Simulation summary

K2MgH4(001) with a RbO(001) overlayer; r²SCAN+rVV10; work per unit area to separate the interface into two free surfaces: 0.129 J/m²; closest atomic contact across the interface: 2.83 Å; interfacial dipole shift: 0.319 eV
Sc2O3(100) with a monoclinic HfZrO4(001) [ferroelectric hafnia (100)] overlayer; r²SCAN+rVV10; work per unit area to separate the interface into two free surfaces: 1.96 J/m²; closest atomic contact across the interface: 2.07 Å; interfacial dipole shift: 0.516 eV
I-42m Cu2HgSiTe4(001) on Fd-3m Si(100); r²SCAN+rVV10 with HSE06 band edges; band offset VBM(Cu2HgSiTe4) − VBM(Si): 0.0327 eV; band offset CBM(Cu2HgSiTe4) − CBM(Si): -0.389 eV
P63/mmc Ti(0001) on Pnma Co2Si(001), fit 4; r²SCAN+rVV10; work per unit area to separate the interface into two free surfaces: 4.91 J/m²; closest atomic contact across the interface: 2.17 Å; contact potential difference Φ(Ti) − Φ(Co2Si): -0.0730 eV
PbZrO3(100)/cubic CdS(110), coincidence cell 2; r²SCAN+rVV10 with HSE06 band edges; band offset VBM(PbZrO3) − VBM(CdS): 0.896 eV; band offset CBM(PbZrO3) − CBM(CdS): 2.32 eV
Ag2ZnSnS4(110) with a PdAs2(100) overlayer, coincidence cell 2; r²SCAN+rVV10 (remark: this method failed a lab check: work of separation); work per unit area to separate the interface into two free surfaces: 0.584 J/m²
Pm-3m YZn(100) on R-3m LiCoO2(10-14); r²SCAN+rVV10 with HSE06 band edges (remark: this method failed a lab check: a barrier's change between two metals on one substrate); ΦBn: 1.43 eV; ΦBp: 2.82 eV
F-43m BeTe(111)B on P21 Te2O5(100); r²SCAN+rVV10 with HSE06 band edges; band offset VBM(BeTe) − VBM(Te2O5): 2.15 eV; band offset CBM(BeTe) − CBM(Te2O5): 1.20 eV